{"compound": "A-type Y2O3", "space_group": "No. 164", "system": "neutral O vacancy (V_O) (4-fold site), 30-atom host supercell, O-rich regime", "method": "DFT-PBE", "remark": "doubtful: it includes the strain energy of another functional's geometry", "formation energy [eV]": 6.37}
{"compound": "SnGeO4", "space_group": "No. 119", "method": "vdW-DF-C09", "electron effective mass [m_e]": 0.21}
{"compound": "Si2GeSn", "space_group": "P3m1", "system": "(11-20) surface, 6.2 Å film, hydrogen-capped", "method": "DFT-PBE", "ionization potential [eV]": 5.09}
{"compound": "Ga2Sc3N5", "space_group": "No. 139", "method": "DFT-PBE", "electron effective mass [m_e]": 0.27}